DFT results

GGA-PBEsol predicts that Nb4W2CoCu (R-3m) has a net spin moment of 0.13 Bohr magnetons per atom.
PBEsol+SOC gives Co₂PtNi (P4/mmm) (-2.4% (001) biaxial strain, out-of-plane dimension fixed) a net spin moment of 1.09 Bohr magnetons per atom.
GGA-PBEsol predicts that MnZn (P4/mmm) (remark: doubtful) has a net spin moment of 1.39 Bohr magnetons per atom.
PBEsol+SOC gives TiFeNi₂ (I4/mmm) a net spin moment of 0.57 Bohr magnetons per atom.
GGA-PBEsol gives Mn₃CoFe₆Ni₆ (I4mm) a net spin moment of 1.66 Bohr magnetons per atom.
v2-sregTM gives CoPtNi₂ (P4/mmm) a net spin moment of 0.91 Bohr magnetons per atom.
GGA-PBEsol gives FeCl₂F₆ (R3̄) (P = 6 GPa) a net spin moment of 0.23 Bohr magnetons per atom.
r2SCAN meta-GGA gives La₂FeAlSe₆ (Fm3̄m) a net spin moment of 0.42 Bohr magnetons per atom.
GGA-PBEsol predicts that β-chromium orthophosphate (alternating spin-up and spin-down (010) planes) has a net spin moment of 0.00 Bohr magnetons per atom.
Experiment gives CrFe2Al (L2_1, Fm-3m) a saturation moment per atom of 0.417 μB. GGA-PBEsol gives CrFe₂Al (F4̄3m) (remark: doubtful) a net spin moment of 0.66 Bohr magnetons per atom.
DFT-LDA gives IrCo₂GeSi₂ (Amm2) a net spin moment of 0.00 Bohr magnetons per atom.
r2SCAN meta-GGA predicts that Pt2NiZn (I4/mmm) (spins ferromagnetic) has a net spin moment of 0.34 Bohr magnetons per atom.
BLYP+SOC predicts that CoRu₂Ag (P4/mmm) (remark: doubtful) has a net spin moment of 0.19 Bohr magnetons per atom.
r2SCAN meta-GGA predicts that diiron trisulfide (P3̄1c) has a net spin moment of 0.41 Bohr magnetons per atom.
HSE12s predicts that MnPdP (P6̄2m) (magnetic ordering: UUD) has a net spin moment of 0.40 Bohr magnetons per atom.
GGA-PBEsol predicts that CrPd₂Ag (P4/mmm) (P = 16 GPa) has a net spin moment of 0.82 Bohr magnetons per atom.
GGA-PBEsol predicts that Pt₁₂FeNi₂ (I4/m) has a net spin moment of 0.43 Bohr magnetons per atom.
r2SCAN meta-GGA gives Li₂LuMnSe₄ (P2/m) a net spin moment of 0.50 Bohr magnetons per atom.
DFT-LDA gives FePdSb (P4/nmm) (spiral magnetic structure, 90° turn angle) a net spin moment of 0.00 Bohr magnetons per atom.
GGA-PBEsol gives Pt₇Ni (Fm3̄m) (alternating spin-up and spin-down (001) planes) a net spin moment of 0.00 Bohr magnetons per atom.
PBEsol+SOC gives Fe₃Se₃S (R3̄m) a net spin moment of 0.96 Bohr magnetons per atom.
MS2 predicts that manganese silicon nitride (P6₃/mmc) (at the lattice parameters of MnCN₂) has a net spin moment of 0.76 Bohr magnetons per atom.
r2SCAN meta-GGA predicts that Rh₄Fe (R3̄m) (P = 8 GPa) has a net spin moment of 0.66 Bohr magnetons per atom.
OFR2 predicts that CoPtPdCu (P4mm) (all spins aligned parallel) has a net spin moment of 0.62 Bohr magnetons per atom.
rMS-RPBEl predicts that Mo3Pt3Co2 (Pmm2) (+1.5% shear strain between [001] and [100]) has a net spin moment of 0.41 Bohr magnetons per atom.
vdW-DF predicts that Ti₅Ru₃ (Im3̄m) has a net spin moment of 0.00 Bohr magnetons per atom.
GGA-PBEsol gives TbMnSb2 (P4/nmm) a net spin moment of 1.44 Bohr magnetons per atom.
vdW-DF gives H₄NiO₂F₂ (C2/m) a net spin moment of 0.22 Bohr magnetons per atom.
GGA-PBEsol gives B2 uranium monoantimonide a net spin moment of 1.38 Bohr magnetons per atom.
HSE06 hybrid DFT predicts that NiCo2Pd (P3m1) has a net spin moment of 1.20 Bohr magnetons per atom.
GGA-PBEsol gives TiCu₂Pt (P4/mmm) (at the lattice parameters of TiRu₂Pt) a net spin moment of 0.15 Bohr magnetons per atom.
GGA-PBEsol predicts that CuMnS₂ (P6₃/mmc) has a net spin moment of 0.52 Bohr magnetons per atom.